compound	symmetry	system	method	remark	result
ZrSi<sub>2</sub>	#63	niobium-for-silicon substitution, the lowest of the inequivalent sites	optB86b-vdW on r2SCAN geometries	not checked against measurements	dissolution energy of Nb with elemental bulk Nb and Si as reference states 1.47 eV
RuSi	Pm-3m	interstitial Ti	r2SCAN meta-GGA	not checked against measurements; it pushes an atom of Si off its site	dissolution energy of Ti, referenced to bulk Ti 5.51 eV
RhSi	#62	manganese-for-silicon substitution, rich limits set by the pure elements or spontaneous vacancies, ignoring other compounds	PBEsol on r2SCAN geometries	not checked against measurements	Mn impurity formation energy in the Rh-rich limit, referenced to bulk Mn 1.03 eV; Mn impurity formation energy in the Si-rich limit, referenced to bulk Mn 2.80 eV
TiSi2	Cmcm	Be on Si's site, the lowest of the inequivalent sites	RPBE on r2SCAN geometries	not checked against measurements	dissolution energy of Be with elemental bulk Be and Si as reference states -0.09 eV
TaSi<sub>2</sub>	#180	interstitial chlorine, most stable site, Cl taken from HCl with release of H2	PBEsol on rescaled r2SCAN geometries	not checked against measurements	dissolution energy neglecting zero-point vibrations 7.20 eV; dissolution energy with r2SCAN zero-point correction 7.20 eV
TiTaN<sub>2</sub>	#141	bismuth-for-titanium substitution, an ordered alloy	PBEsol on r2SCAN geometries	not checked against measurements	dissolution energy of Bi with elemental bulk Bi and Ti as reference states 9.04 eV
Nb<sub>4</sub>N<sub>3</sub>	#139	silver-for-nitrogen substitution, the lowest of the inequivalent sites, rich limits set by the pure elements or spontaneous vacancies, ignoring other compounds	optB86b-vdW on r2SCAN geometries	not checked against measurements	Ag impurity formation energy in the Nb-rich limit, referenced to bulk Ag 5.84 eV; Ag impurity formation energy in the N-rich limit, referenced to bulk Ag 8.52 eV
W<sub>2</sub>N	#141	bismuth-for-tungsten substitution	RPBE on r2SCAN geometries	not checked against measurements; the host's order may not be its lowest	dissolution energy of Bi with elemental bulk Bi and W as reference states 3.77 eV
interstitial Ge in amorphous TiO<sub>2</sub>	-	charge +4, Fermi level at mid-gap, mean over cells' lowest sites	r2SCAN+rVV10 on r2SCAN geometries	not checked against measurements; a learned potential made the glass	E<sub>sol</sub> (ref. bulk Ge) -3.49 eV; E<sub>sol</sub> (ref. free Ge atom) -7.55 eV
amorphous LaAlO3	-	one N2 molecule, at one cell's lowest site, centred 2.17 Å from the nearest atom of the undisturbed glass, closest contact N to O 2.69 Å	r2SCAN on r2SCAN+rVV10 geometries	not checked against measurements; a learned potential made the glass; bonds of the glass change; counted from a lower form of the glass	incorporation energy E<sub>inc</sub> (free-gas reference, negative means bound) 0.69 eV
Re	#194	substitutional iridium	r2SCAN meta-GGA	not checked against measurements	dissolution energy of Ir, referenced to bulk Ir -0.89 eV
extra rhodium atom in CH<sub>2</sub>-bridged organosilicate glass (SiCOH) with a CH<sub>2</sub> bridge fraction of 0.25	-	charge +3, Fermi level at mid-gap, mean over cells' lowest sites	PBEsol on r2SCAN geometries	not checked against measurements; the glass is a bond-switching model	E<sub>sol</sub> (ref. bulk Rh) 10.73 eV; E<sub>sol</sub> (ref. free Rh atom) 4.06 eV
NbB2	P6/mmm	Ag on Nb's site	r2SCAN meta-GGA	not checked against measurements; the ideal crystal is unstable in this method	dissolution energy of Ag with elemental bulk Ag and Nb as reference states 4.44 eV
TiC	#225	palladium-for-titanium substitution	r2SCAN meta-GGA	not checked against measurements	dissolution energy of Pd with elemental bulk Pd and Ti as reference states 5.17 eV
interstitial Mg in amorphous HfO<sub>2</sub>	-	charge +2, Fermi level at mid-gap, mean over cells' lowest sites	HSE06 on r2SCAN geometries	not checked against measurements; a learned potential made the glass; the glass settled further in some cells	E<sub>sol</sub> (ref. free Mg atom) -4.56 eV
ScAl	#221	lanthanum-for-aluminum substitution, rich limits set by the pure elements or spontaneous vacancies, ignoring other compounds	optB86b-vdW on r2SCAN geometries	not checked against measurements; may not be converged with the cell's size	La impurity formation energy in the Sc-rich limit, referenced to bulk La 1.66 eV; La impurity formation energy in the Al-rich limit, referenced to bulk La 2.61 eV
IrSi	#62	potassium-for-silicon substitution, rich limits set by the pure elements or spontaneous vacancies, ignoring other compounds	RPBE on r2SCAN geometries	not checked against measurements; may not be converged with the cell's size	K impurity formation energy in the Ir-rich limit, referenced to bulk K 4.81 eV; K impurity formation energy in the Si-rich limit, referenced to bulk K 6.14 eV
interstitial Li in amorphous GeS<sub>2</sub>	-	charge +1, Fermi level at mid-gap, mean over cells' lowest sites	DD-PBE0 on r2SCAN geometries	not checked against measurements; a learned potential made the glass; the guest binds to a flaw of the glass in some cells; the glass settled further in some cells	E<sub>sol</sub> (ref. free Li atom) -3.29 eV
interstitial Au in amorphous Si<sub>3</sub>N<sub>4</sub>	-	charge +1, Fermi level at mid-gap, mean over cells' lowest sites	r2SCAN+rVV10 on r2SCAN geometries	not checked against measurements; a learned potential made the glass; the guest binds to a flaw of the glass in some cells; the glass settled further in some cells	E<sub>sol</sub> (ref. bulk Au) 2.19 eV; E<sub>sol</sub> (ref. free Au atom) -1.62 eV
interstitial Au in amorphous NbN	-	relaxed from the largest voids, mean over sites	PBEsol on r2SCAN geometries	not checked against measurements; a learned potential made the glass; the glass settled further at some sites	E<sub>sol</sub> (ref. bulk Au) 1.25 eV
interstitial Pt solute atom in hydrogen-containing amorphous silicon nitride (SiN:H, 20% H)	-	charge -1, Fermi level at mid-gap, mean over cells' lowest sites	r2SCAN+rVV10 on r2SCAN geometries	not checked against measurements; the glass is a bond-switching model; the glass settled further in some cells; charge or spin leaves the guest in some cells	E<sub>sol</sub> (ref. bulk Pt) 1.15 eV; E<sub>sol</sub> (ref. free Pt atom) -4.96 eV
interstitial Sn in amorphous Ru<sub>80</sub>P<sub>20</sub>	-	relaxed from the largest voids, mean over sites	RPBE on r2SCAN geometries	not checked against measurements; a learned potential made the glass	E<sub>sol</sub> (ref. bulk Sn) 0.84 eV; solution energy at the transition state of the lowest-barrier hop (bulk Sn reference) 2.53 eV
ZrC	#225	V_Zr–O complex, O next to 5 Zr, host C displaced off the lattice sites, including the vacancy's formation, O taken from H2O with release of H2, removed Zr referred to the pure element	RPBE on rescaled r2SCAN geometries	not checked against measurements	dissolution energy neglecting zero-point vibrations 4.63 eV; dissolution energy with r2SCAN zero-point correction 4.41 eV
single Sn impurity atom in glassy SiO<sub>2</sub> with 1 OH group to 6 Si	-	charge +1, Fermi level at mid-gap, mean over cells' lowest sites	PBEsol on r2SCAN geometries	not checked against measurements; the glass is a bond-switching model	E<sub>sol</sub> (ref. bulk Sn) 1.91 eV; E<sub>sol</sub> (ref. free Sn atom) -1.66 eV
Ni<sub>2</sub>Al<sub>3</sub>	#164	palladium-for-nickel substitution, rich limits set by the pure elements or spontaneous vacancies, ignoring other compounds	PBEsol on r2SCAN geometries	not checked against measurements	Pd impurity formation energy in the Ni-rich limit, referenced to bulk Pd -0.22 eV; Pd impurity formation energy in the Al-rich limit, referenced to bulk Pd -1.77 eV
interstitial Sb in amorphous Ni<sub>50</sub>Zr<sub>50</sub>	-	relaxed from the largest voids, mean over sites	PBEsol on r2SCAN geometries	not checked against measurements; a learned potential made the glass	E<sub>sol</sub> (ref. bulk Sb) -0.63 eV; solution energy at the transition state of the lowest-barrier hop (bulk Sb reference) 0.37 eV
interstitial Na in amorphous Ta<sub>4</sub>N	-	relaxed from the largest voids, mean over sites	PBEsol on r2SCAN geometries	not checked against measurements; a learned potential made the glass	E<sub>sol</sub> (ref. bulk Na) 2.54 eV
Ti2AlN	P63/mmc	B trapped at a vacancy of N, B next to 6 Ti, including the vacancy's formation, B taken from B2H6 with release of H2, removed N referred to the pure element	r2SCAN+rVV10 on rescaled r2SCAN geometries	not checked against measurements	dissolution energy neglecting zero-point vibrations 3.17 eV; dissolution energy with r2SCAN zero-point correction 2.85 eV
NbC	#225	hafnium-for-niobium substitution, rich limits set by the pure elements or spontaneous vacancies, ignoring other compounds	optB86b-vdW on r2SCAN geometries	not checked against measurements	Hf impurity formation energy in the Nb-rich limit, referenced to bulk Hf -2.04 eV; Hf impurity formation energy in the C-rich limit, referenced to bulk Hf -2.17 eV
single Ir impurity atom in glassy SiOₓ with x = 1.5	-	charge +3, Fermi level at mid-gap, mean over cells' lowest sites	DD-PBE0 on r2SCAN geometries	not checked against measurements; the glass is a bond-switching model	E<sub>sol</sub> (ref. free Ir atom) 0.46 eV
MoC	#187	vanadium-for-molybdenum substitution, rich limits set by the pure elements or spontaneous vacancies, ignoring other compounds	optB86b-vdW on r2SCAN geometries	not checked against measurements	V impurity formation energy in the Mo-rich limit, referenced to bulk V 0.08 eV; V impurity formation energy in the C-rich limit, referenced to bulk V -0.37 eV
NiSi2	Fm-3m	interstitial Re	PBEsol on r2SCAN geometries	not checked against measurements	dissolution energy of Re, referenced to bulk Re 0.80 eV